Computed values

ZnCd5Se3Te3 (No. 156), neutral Se vacancy (site 2 of 3), 36-atom supercell, referenced to the pure elements; PBEsol+D3 (remark: doubtful: it includes the strain energy of another functional's geometry); defect formation enthalpy ΔH_f: 3.5 eV
Zn7MgS7Se (No. 156), neutral Zn vacancy (site 2 of 7), 48-atom supercell, referenced to the pure elements; DFT (PBEsol); defect formation enthalpy ΔH_f: 3.9 eV
CrPdAu2 (P4/mmm), neutral Au-on-Pd antisite, 32-atom cell, from the pure elements; SevenNet-l3i5 (machine-learned potential); defect formation enthalpy ΔH_f: 0.4 eV
kagome V3KSb5, neutral Sb vacancy (3-fold site), 27-atom supercell, referenced to the pure elements; optB88-vdW (remark: doubtful: it includes the strain energy of another functional's geometry); defect formation enthalpy ΔH_f: 0.6 eV
Cu2Pt9Co (No. 123), neutral Pt vacancy (site 3 of 4), 48-atom supercell, referenced to the pure elements; DFT (r2SCAN) (remark: doubtful: the run may have ended in a false, metastable or unconverged electronic or spin state); defect formation enthalpy ΔH_f: 1.7 eV
In2SnGeTe4 (P2/m), neutral Ge-on-In antisite (site 2 of 2), 32-atom cell, from the pure elements; hybrid DFT (HSE06) (remark: doubtful: it includes the strain energy of another functional's geometry); defect formation enthalpy ΔH_f: 0.6 eV
ZnCd6Se3Te4 (No. 1), neutral Te self-interstitial, 28-atom supercell, referenced to the pure elements; DFT (r2SCAN); defect formation enthalpy ΔH_f: 1.9 eV
InCuPtHf (No. 216), neutral O in an interstitial position, 32-atom supercell, referenced to the pure elements; DFT (r2SCAN); defect formation enthalpy ΔH_f: -1.6 eV
ordered ZrSe1.5Te0.5, neutral Zr vacancy (next to 5 Se and 1 Te) in a sheet, 24-atom supercell, referenced to the pure elements; r2SCAN+rVV10 (remark: doubtful: it includes the strain energy of another functional's geometry); defect formation enthalpy ΔH_f: 6.1 eV
Sn3IrCa3 (No. 2), neutral N in an interstitial position, 28-atom supercell, referenced to the pure elements; DFT (LDA) (remark: doubtful: it includes the strain energy of another functional's geometry); defect formation enthalpy ΔH_f: -0.7 eV
Mo2WTe6 (No. 187), neutral Te vacancy (site 2 of 3), 36-atom supercell, referenced to the pure elements; rev-vdW-DF2; defect formation enthalpy ΔH_f: 2.8 eV
AlCu4Sr2Ge3 (No. 115), neutral Ge vacancy (4-fold site), 30-atom supercell, referenced to the pure elements; DFT (r2SCAN); defect formation enthalpy ΔH_f: 2.1 eV
Cd3Zn2SSe4 (Cm), neutral Zn-on-Cd antisite (next to 4 Se), 30-atom cell, from the pure elements; PET-OMat-S (machine-learned potential); defect formation enthalpy ΔH_f: -0.2 eV
Pb2KRbAs2 (No. 156), neutral K vacancy, 24-atom supercell, referenced to the pure elements; PET-OMat-S (machine-learned potential); defect formation enthalpy ΔH_f: 1.4 eV
AlSCl, neutral Al vacancy in a sheet, 36-atom supercell, referenced to the pure elements; DFT (LDA) (remark: doubtful: it includes the strain energy of another functional's geometry); defect formation enthalpy ΔH_f: 6.4 eV
CoIr2Ti4 (No. 166), neutral Ti vacancy (7-fold site), 28-atom supercell, referenced to the pure elements; hybrid DFT (HSE06) (remark: doubtful: it includes the strain energy of another functional's geometry); defect formation enthalpy ΔH_f: 3.3 eV
Ga3In3P5As (No. 156), neutral P-on-Ga antisite (site 2 of 3), 36-atom supercell, referenced to the pure elements; DFT (PBEsol); defect formation enthalpy ΔH_f: 2.3 eV
CoFe7 (No. 47), neutral Fe vacancy (site 4 of 5), 32-site supercell, μ_Co at the Co-rich limit; r2SCAN+rVV10 (remark: doubtful: it includes the strain energy of another functional's geometry); defect formation enthalpy ΔH_f: 2.4 eV
Al2In5As4Sb3 (No. 8), neutral As-on-Sb antisite (next to 4 In), 28-atom supercell, referenced to the pure elements; hybrid DFT (HSE06) (remark: doubtful: it includes the strain energy of another functional's geometry); defect formation enthalpy ΔH_f: -0.4 eV
Ba3CaMg2 (P4/mmm), neutral Mg vacancy, 24-atom cell, from the pure elements; DFT (PBEsol); defect formation enthalpy ΔH_f: 0.7 eV
Au2Sr2Ge3 (No. 11), neutral Au self-interstitial, 28-atom supercell, referenced to the pure elements; vdW-DF3-opt1 (remark: doubtful: it includes the strain energy of another functional's geometry); defect formation enthalpy ΔH_f: 0.7 eV
Pd9Nb2Y (No. 139), neutral Pd vacancy (site 4 of 4), 24-atom supercell, referenced to the pure elements; AM05 (remark: doubtful: it includes the strain energy of another functional's geometry); defect formation enthalpy ΔH_f: 2.4 eV
CdHg4SSe4 (Imm2), neutral Se vacancy (site 2 of 4), 30-atom cell, from the pure elements; PET-OMAD-S (machine-learned potential); defect formation enthalpy ΔH_f: 1.8 eV
Sn2CdPb2S5 (No. 12), neutral S self-interstitial, 30-atom supercell, referenced to the pure elements; TM (remark: doubtful: it includes the strain energy of another functional's geometry); defect formation enthalpy ΔH_f: 0.8 eV